Simulation summary

We ran DFT (PBE) on CrB-type SiSr (100) (No. 63) (slab thickness = 4.8 Å) and found that its work function Φ is 2.77 eV.

We ran RPBE on rock salt NSc (110) (slab thickness = 7.9 Å) and found that its work function Φ is 2.54 eV.